vdW-DF-C09 gives the (110) FeCoPdNi surface (P4mm) (thickness t = 3.6 Å) a work function of 4.63 eV. MS-PBEl predicts that the (100) surface of Fr2PtH2 (I4/mmm) (6.6 Å film) has a work function of 2.26 eV. HSE06 predicts that the (100) Y$_{4}$ZnGa$_{3}$ surface (Imm2) (thickness t = 9.9 Å) has a work function of 3.19 eV. r2SCAN+SOC predicts that the (10$\bar{1}$0) PdAuSb$_{2}$ surface (P$\bar{3}$m1) (thickness t = 3.7 Å) has a work function of 4.95 eV. HSE03 predicts that the (11$\bar{2}$0) SrAl surface (R$\bar{3}$m) (thickness t = 4.5 Å) has a work function of 2.87 eV. rev-vdW-DF2 gives the (100) Mg$_{2}$InBi surface (Pmmn) (thickness t = 10.6 Å) (remark: doubtful: the cells may differ in a second way, such as a distortion that only some of them made, so their differences needn't come from the stated change) a work function of 3.83 eV. r2SCAN+SOC predicts that the (110) surface of ScAg4 (I4/m) (13.8 Å film) has a work function of 4.22 eV. r2SCAN+rVV10 gives the (010) surface of Ru4Ni (Immm) (7.4 Å film) a work function of 5.09 eV. rev-vdW-DF2 gives a sheet of Pd$_{5}$SnTe$_{2}$ a work function of 4.35 eV. vdW-DF2 predicts that the (101) Co$_{3}$PdNi$_{2}$ surface (P4/mmm) (thickness t = 9.8 Å) has a work function of 4.59 eV. r2SCAN gives the (100) CaRhBi surface (Pnma) (thickness t = 7.3 Å) a work function of 3.87 eV. r2SCAN gives the (101) Sc$_{2}$HfRu$_{3}$ surface (P4/mmm) (thickness t = 9.1 Å) a work function of 3.59 eV. r2SCAN predicts that substitutional Pb on the Ga site (Pb$_{Ga}$) (next to 1 In, 2 S and 1 Se) in a sheet of In$_{3}$Ga$_{3}$SSe$_{5}$ (substituted fraction x = 1/9) has a work function of 5.08 eV. r2SCAN predicts that the (111) Se surface (Pm$\bar{3}$m) (thickness t = 12.9 Å) has a work function of 5.21 eV. When Se (grey, P3121) is measured, the work function is 5.9 eV. HSE12 predicts that the (110) surface of Sc5Ag4Al (P4/mmm) (4.8 Å film) has a work function of 3.75 eV. LDA gives the (100) NbMoN surface (P4/nmm) (thickness t = 10.8 Å) a work function of 4.07 eV. r2SCAN predicts that a (001) film of Hf$_{2}$O (thickness of about 8 Å, with substitution of the outermost Hf by Zr) has a work function of 3.22 eV. HSE06 predicts that the (10$\bar{1}$0) NbCoP surface (P$\bar{6}$2m) (thickness t = 5.2 Å) has a work function of 3.88 eV. WC gives the (101) NbAu$_{2}$Zn$_{3}$ surface (P4/mmm) (thickness t = 11.1 Å) a work function of 4.59 eV. r2SCAN+SOC predicts that the (110) Sc$_{4}$Rh$_{3}$Cu surface (P4/mmm) (thickness t = 4.5 Å) has a work function of 3.63 eV. r2SCAN predicts that the (110) surface of LaRhGe (I41md) (4.6 Å film) has a work function of 3.05 eV. r2SCAN gives a (010) film of InPd$_{4}$Sb$_{3}$ (~11 Å thick, indexed on the ordered crystal's axes, outermost Sb replaced by As) a work function of 4.98 eV. PBEsol predicts that a sheet of MnNb$_{2}$S$_{6}$ has a work function of 5.79 eV. r2SCAN+SOC predicts that the (100) Hf$_{4}$Rh$_{3}$Zn surface (I4/mmm) (thickness t = 6.9 Å) (remark: doubtful: the cells may differ in a second way, such as a distortion that only some of them made, so their differences needn't come from the stated change) has a work function of 4.18 eV.